compound  case  method  remark  ¹⁷O NMR quadrupolar coupling parameter C_Q [MHz]
amorphous InGaZnO4 of low density (4.75 g/cm³)  O atom (bonded to 2 In and 1 Ga; 3.24 Å from the defect) at an O vacancy (charge 0; the missing O was bonded to 2 In and 1 Zn; nearest metals In at 2.1 Å, In at 2.2 Å, Zn at 2.5 Å, Zn at 2.8 Å and Zn at 3.6 Å)  HSE06 on r2SCAN geometries  such values missed their lab check; a learned potential made the glass  6.24